Simulation summary

According to DFT-PBE, 10H-silicon carbide (P3m1) has a theoretical smallest direct gap of 3.112 eV. Experimentally, SiC (cubic, F-43m) has a smallest direct gap of 6.0 eV (300 K).